Calculated properties

Q: What does harmonic transition-state theory on r2SCAN+rVV10//rev-vdW-DF2 give for the O-transfer step from adsorbed HCO to the Ir(100) surface, HCO* → CH* + O* (remark: the same calculation in rev-vdW-DF2 missed its lab check on barriers)?
A: The log10 of the forward rate constant in s⁻¹ (200 °C) is 6.2, the log10 of the forward rate constant in s⁻¹ (300 °C) is 7.4, the log10 of the forward rate constant in s⁻¹ (400 °C) is 8.3 and the log10 of the backward rate constant in s⁻¹ (300 °C, per site at unit coverages) is 3.8.

Task: estimate the harmonic transition-state theory on rev-vdW-DF2 result for the SiH3N(CH3)2* → N(CH3)2* + SiH3* step on Si-terminated C54 TiSi2(111) at an Cl pre-coverage of 10.3 nm⁻² (1.36 nm² cell) (remark: this method missed its lab check on clean surfaces' barriers; the surface itself rearranges; the layer rearranges into a lower form than its reference; it may split as it lands; the layer has a lower arrangement that the search missed; the barrier may be too high, as the path starts above the reactants' lowest state; counts from the reactant's rearranged layer; the top may be too high, as its layer is in a higher form than the reactant's; may include a further rebuilding of the surface; DFT didn't follow the whole path; may be too fast, as any rise to the separated fragments isn't counted).
Answer: log10 of the forward rate constant in s⁻¹ (200 °C) -18.9, log10 of the forward rate constant in s⁻¹ (300 °C) -13.8 and log10 of the forward rate constant in s⁻¹ (400 °C) -10.2

Q: What does harmonic transition-state theory on rev-vdW-DF2 give for the surface reaction Al(CH3)2(ads) + RhCl(CO)2(ads) → Al(CH3)2Cl(ads) + Rh(CO)2(ads) on Rh(100) (remark: this method missed its lab check on barriers)?
A: The log10 of the forward rate constant in s⁻¹ (200 °C, per site at unit coverages) is 7.8, the log10 of the forward rate constant in s⁻¹ (300 °C, per site at unit coverages) is 8.5, the log10 of the forward rate constant in s⁻¹ (400 °C, per site at unit coverages) is 8.9 and the log10 of the backward rate constant in s⁻¹ (300 °C, per site at unit coverages) is 6.9.

Q: What does harmonic transition-state theory on RPBE//rev-vdW-DF2 give for the reaction Ru(Me-amd)2(CO)2* → Ru(CH3NC(CH3)NCH2)(Me-amd)(CO)2* + H* on Ru(10-15) precovered with 5.9 Si per nm² (1.69 nm² cell, Me-amd: N,N'-dimethylacetamidinate) (remark: an adsorbed state may be short-lived; may be too fast, as any rise to the separated fragments isn't counted; the reactant is unbound in this method, so this means little)?
A: The log10 of the forward rate constant in s⁻¹ (200 °C) is 7.0, the log10 of the forward rate constant in s⁻¹ (300 °C) is 8.2 and the log10 of the forward rate constant in s⁻¹ (400 °C) is 9.0.